Simulation summary

WN [Pm-3m, No. 221], S at a vacancy trap on the W sublattice, S with 3 W and 3 N neighbors, host N shifted to off-lattice positions
functional: DFT-r2SCAN
remark: not checked against measurements; the lowest interstitial has a host atom off its site, which may take a high barrier to reach; in the undisturbed crystal it would dissolve less, bind to vacancies more strongly and perhaps move faster
binding energy Eb between the vacancy and the S interstitial (zero-point vibrations omitted, positive if binding is favourable): 3.57 eV
interstitial S–vacancy binding energy including zero-point energy (positive = attractive): 3.58 eV